Simulation summary

Within r2SCAN, YIn(PO<sub>4</sub>)<sub>2</sub> [I-4m2] is found to have an elastic stiffness constant C<sub>11</sub> of 262 GPa, an elastic stiffness constant C<sub>12</sub> of 33.0 GPa, an elastic stiffness constant C<sub>13</sub> of 114 GPa, an elastic stiffness constant C<sub>33</sub> of 391 GPa, an elastic stiffness constant C<sub>44</sub> of 75.0 GPa and an elastic stiffness constant C<sub>66</sub> of 20.5 GPa.
Mg<sub>6</sub>Au<sub>5</sub> [Immm] was studied in r2SCAN, where its elastic stiffness constant C<sub>11</sub> equals 133 GPa, its elastic stiffness constant C<sub>12</sub> equals 67.9 GPa, its elastic stiffness constant C<sub>13</sub> equals 36.5 GPa, its elastic stiffness constant C<sub>22</sub> equals 109 GPa, its elastic stiffness constant C<sub>23</sub> equals 65.2 GPa and its elastic stiffness constant C<sub>33</sub> equals 129 GPa.
Sc4SiSeS2 [P2/m] was studied in r2SCAN, where its elastic stiffness constant C<sub>44</sub> equals 74.8 GPa, its elastic stiffness constant C<sub>55</sub> equals 73.9 GPa, its elastic stiffness constant C<sub>66</sub> equals 62.8 GPa, its elastic stiffness constant C<sub>15</sub> equals -17.9 GPa, its elastic stiffness constant C<sub>25</sub> equals 18.5 GPa and its elastic stiffness constant C<sub>35</sub> equals 2.7 GPa.
Sc2HfPt3 [Immm] was studied in r2SCAN, where its elastic stiffness constant C<sub>11</sub> equals 195 GPa, its elastic stiffness constant C<sub>12</sub> equals 134 GPa, its elastic stiffness constant C<sub>13</sub> equals 111 GPa, its elastic stiffness constant C<sub>22</sub> equals 219 GPa, its elastic stiffness constant C<sub>23</sub> equals 132 GPa and its elastic stiffness constant C<sub>33</sub> equals 224 GPa.
Pr2Pd2Pb [P4/mbm] was studied in r2SCAN, where its elastic stiffness constant C<sub>11</sub> equals 115 GPa, its elastic stiffness constant C<sub>12</sub> equals 59.6 GPa, its elastic stiffness constant C<sub>13</sub> equals 67.0 GPa, its elastic stiffness constant C<sub>33</sub> equals 107 GPa, its elastic stiffness constant C<sub>44</sub> equals 33.2 GPa and its elastic stiffness constant C<sub>66</sub> equals 32.9 GPa.
YCuAl<sub>11</sub> [C2/m] was studied in r2SCAN, where its elastic stiffness constant C<sub>46</sub> equals -2.1 GPa.
Within r2SCAN+rVV10, C<sub>6</sub>H<sub>16</sub>CoN<sub>10</sub>O<sub>8</sub> [P-1] is found to have an elastic stiffness constant C<sub>45</sub> of -3.0 GPa, an elastic stiffness constant C<sub>46</sub> of -3.6 GPa and an elastic stiffness constant C<sub>56</sub> of 2.6 GPa.
Within r2SCAN, Sr4Pd3Ge [Pmm2] is found to have an elastic stiffness constant C<sub>11</sub> of 48.9 GPa, an elastic stiffness constant C<sub>12</sub> of 35.2 GPa, an elastic stiffness constant C<sub>13</sub> of 29.4 GPa, an elastic stiffness constant C<sub>22</sub> of 59.2 GPa, an elastic stiffness constant C<sub>23</sub> of 31.0 GPa and an elastic stiffness constant C<sub>33</sub> of 48.6 GPa.
Within r2SCAN+rVV10, BiSe2 [C2/m] is found to have an elastic stiffness constant C<sub>46</sub> of -6.1 GPa.
NbNiB [Cmcm] was studied in r2SCAN, where its elastic stiffness constant C<sub>44</sub> equals 127 GPa, its elastic stiffness constant C<sub>55</sub> equals 229 GPa and its elastic stiffness constant C<sub>66</sub> equals 146 GPa.
Within r2SCAN, TbCd<sub>3</sub> [P6<sub>3</sub>/mmc] is found to have an elastic stiffness constant C<sub>11</sub> of 84.1 GPa, an elastic stiffness constant C<sub>12</sub> of 62.2 GPa, an elastic stiffness constant C<sub>13</sub> of 40.4 GPa, an elastic stiffness constant C<sub>33</sub> of 126 GPa and an elastic stiffness constant C<sub>44</sub> of 28.3 GPa.
Within r2SCAN+U, SrAg2FeF8 [P2/m] is found to have an elastic stiffness constant C<sub>11</sub> of 39.9 GPa, an elastic stiffness constant C<sub>12</sub> of 41.8 GPa, an elastic stiffness constant C<sub>13</sub> of 23.0 GPa, an elastic stiffness constant C<sub>22</sub> of 149 GPa, an elastic stiffness constant C<sub>23</sub> of 42.9 GPa and an elastic stiffness constant C<sub>33</sub> of 81.5 GPa.